Compound & Symmetry & Theory & Hole conductivity effective mass (directional harmonic mean) [m_e] \\
\hline
ordered Hf$_{0.6}$Zr$_{0.4}$Se$_{2}$ & C2/m & r²SCAN+D3(BJ)-ATM & 0.271 \\
LuScTl2Se4 & P2/m & PBEsol & 0.213 \\